We ran r2SCAN on K₂TaVO₆ (space group No. 123) (remark: without LO-TO splitting) and found that its ω_max(Γ) is 792 cm-1.

When Sc₅InN₆ (space group No. 12) is calculated with PBEsol (remark: without LO-TO splitting), the ω_max(Γ) is 620 cm-1.

We ran SevenNet-l3i5 (machine-learned potential) on FeIrCdPb (space group P4mm) (remark: without LO-TO splitting) and found that its ω_max(Γ) is 176 cm-1.

We ran GFN1-xTB (tight binding) on B₄N₃P (space group No. 25) (remark: without LO-TO splitting) and found that its ω_max(Γ) is 1514 cm-1.